Simulation summary

Q: What does DFT-r2SCAN give for PdAuZn$_{6}$ [C2/m]?
A: The calculated band gap with spin-orbit coupling is 0.00 eV.

Q: What does DFT-r2SCAN give for MgZnSn [P63mc]?
A: The volume is 21.1 Å³ per atom.

Task: estimate the r²SCAN with spin–orbit coupling result for C$_{8}$H$_{20}$N$_{6}$S$_{2}$ [Cc].
Answer: valence spin splitting 0.00 meV and conduction spin splitting 0.00 meV

Q: What does DFT-r2SCAN give for AgCrTeO$_{6}$ [Cc]?
A: The field gradient Vzz (Te) is 4.87 ×10²¹ V/m² and the field gradient's asymmetry (Te) is 0.34.